We ran r2SCAN on Ti<sub>2</sub>Fe<sub>3</sub>Sb<sub>2</sub> in R3m and found that its elastic constant (C11) is 204 GPa, its elastic constant (C12) is 29.5 GPa, its elastic constant (C13) is 24.8 GPa, its elastic constant (C33) is 204 GPa, its elastic constant (C44) is 85.1 GPa and its elastic constant (C14) is 1.8 GPa.
When TiPd<sub>6</sub>Au in P4/mmm is calculated with r2SCAN, the elastic constant (C11) is 269 GPa, the elastic constant (C12) is 111 GPa, the elastic constant (C13) is 169 GPa, the elastic constant (C33) is 229 GPa, the elastic constant (C44) is 93.5 GPa and the elastic constant (C66) is 33.5 GPa.
We ran r2SCAN+rVV10 on GeTe (germanium monotelluride) in R-3m and found that its elastic constant (C11) is 102 GPa, its elastic constant (C12) is 18.9 GPa, its elastic constant (C13) is 11.5 GPa, its elastic constant (C33) is 24.0 GPa, its elastic constant (C44) is 11.1 GPa and its elastic constant (C14) is 5.5 GPa.
We ran r2SCAN on La<sub>2</sub>CoNi<sub>2</sub> in Immm and found that its elastic constant (C11) is 137 GPa, its elastic constant (C12) is 60.2 GPa, its elastic constant (C13) is 67.3 GPa, its elastic constant (C22) is 84.6 GPa, its elastic constant (C23) is 51.2 GPa and its elastic constant (C33) is 84.0 GPa.